Computed values

[a collision-limit estimate on ωB97M(2)//PBE0-D3(BJ)] gas-phase reaction [La(OiPr)3]2 → 2 La(OiPr)3 (remark: not checked against measurements): log10 of an upper bound on the high-pressure rate constant in s⁻¹ at 200 °C = -4.4, log10 of an upper bound on the high-pressure rate constant in s⁻¹ at 300 °C = 0.2, log10 of an upper bound on the high-pressure rate constant in s⁻¹ at 400 °C = 3.5